{"formula": "olivine-type NaSmGeO4", "xc": "DFT (r2SCAN)", "G-modulus [GPa]": 42.2, "E-modulus [GPa]": 109, "ν": 0.30, "density [g/cm^3]": 5.07, "bulk modulus of elasticity [GPa]": 89.7, "universal anisotropy factor AU": 0.01, "measured": "NaSmGeO4 (Pna21): density 5.13 g/cm³ (single crystal, X-ray density, X-ray diffraction)"}
{"formula": "Cs2LiInCl6", "sg": "R-3m", "xc": "r2SCAN+rVV10", "G-modulus [GPa]": 13.4, "E-modulus [GPa]": 33.8, "ν": 0.26, "density [g/cm^3]": 3.65, "bulk modulus of elasticity [GPa]": 23.5, "universal anisotropy factor AU": 0.16}
{"formula": "Sr8In2Ga", "sg": "C2/m", "xc": "DFT (r2SCAN)", "G-modulus [GPa]": 13.9, "E-modulus [GPa]": 33.8, "ν": 0.22, "density [g/cm^3]": 3.75, "bulk modulus of elasticity [GPa]": 19.5, "universal anisotropy factor AU": 0.58}
{"formula": "Y3Ni7B2", "sg": "P6_3/mmc", "xc": "DFT (r2SCAN)", "G-modulus [GPa]": 72.9, "E-modulus [GPa]": 188, "ν": 0.29, "density [g/cm^3]": 7.38, "bulk modulus of elasticity [GPa]": 147, "universal anisotropy factor AU": 0.04}
{"formula": "LaMgZnIn2", "sg": "I-4m2", "xc": "DFT (r2SCAN)", "G-modulus [GPa]": 34.5, "E-modulus [GPa]": 86.2, "ν": 0.25, "density [g/cm^3]": 6.15, "bulk modulus of elasticity [GPa]": 57.5, "universal anisotropy factor AU": 0.12}
{"formula": "ordered Hf0.25Ti0.75C", "sg": "Pm-3m", "xc": "DFT (r2SCAN)", "G-modulus [GPa]": 190, "E-modulus [GPa]": 455, "ν": 0.20, "density [g/cm^3]": 7.12, "bulk modulus of elasticity [GPa]": 253, "universal anisotropy factor AU": 0.01}
{"formula": "LaPdZn", "sg": "Pnma", "xc": "DFT (r2SCAN)", "G-modulus [GPa]": 14.3, "E-modulus [GPa]": 40.4, "ν": 0.41, "density [g/cm^3]": 7.99, "bulk modulus of elasticity [GPa]": 75.6, "universal anisotropy factor AU": 1.8}
{"formula": "GaPSe2S2", "sg": "C2", "xc": "r2SCAN+rVV10", "G-modulus [GPa]": 18.3, "E-modulus [GPa]": 45.1, "ν": 0.23, "density [g/cm^3]": 3.73, "bulk modulus of elasticity [GPa]": 26.2, "universal anisotropy factor AU": 2.6}